Simulation summary

| formula | symmetry | case | method | remark | result |
|---|---|---|---|---|---|
| the gas-phase dissociative ionization e⁻ + TiCl3(OCH2CF3) → TiCl2(OCH2CF3) + Cl⁺ + 2 e⁻ | - | - | B2GP-PLYP-D3(BJ)//ωB97X-D3(BJ) | not checked against measurements | thermochemical threshold Eth(0 K) 16.97 eV |
| 2H-MoTe2 | P63/mmc | interstitial B | r2SCAN+rVV10 with HSE06 band edges | a lower state may be missing; a charge may not be stable | zero-phonon line for hole capture in charge state 0 0.71 eV; lattice relaxation energy for hole capture by the 0 charge state 0.29 eV; mean phonon energy of the q → q + 1 hole-capture transition with q = 0 34 meV; lower bound on the electron–phonon coupling strength (Huang–Rhys S) for hole capture at defect charge 0 8.7; classical nonradiative hole-trapping barrier (defect charge 0 before capture) 0.15 eV; emission linewidth at 300 K for hole capture by the 0 charge state 0.31 eV |